PET-OMat-S+D3(BJ) (machine-learned potential) predicts that GeH3Cl in Cmc21 (at 4.5 GPa) has a cell volume per atom of 12.3 Å3/atom.
v2-sregTM gives YPd₂Al₃ in P6/mmm, No. 191 ((101̄0) plane strained biaxially by +3%, remaining dimensions unchanged) a density of states within about 0.2 eV of the Fermi energy of 0.434 states/eV per atom.
v2-sregTM predicts that Ge4S2SeTe in P4mm has an electron effective mass of 0.24 m_e.
r2SCANh gives RbCd4P2As in R-3m (+1% biaxial strain in the (0001) plane) a cell volume per atom of 26.3 Å3/atom.
PBEsol gives La₂MnCoSi₆ in Amm2, No. 38 (-2.25% (001) biaxial strain) a cell volume per atom of 16.2 Å3/atom.
r2SCAN gives La₄NiIn₃ in Pmm2, No. 25 a heat of formation of -0.48 eV per atom.
PBEsol gives Sc4La3BiO12 in P1 (-1% biaxial strain in the (001) plane) (remark: without LO-TO splitting) a highest phonon wavenumber at q = 0 (without LO–TO splitting) of 693 1/cm.
MACE-MPA-0+D3(BJ) (machine-learned potential) gives Mg2Al2S3Te2 in P-3m1 (remark: without LO-TO splitting) a highest phonon wavenumber at q = 0 (without LO–TO splitting) of 546 1/cm.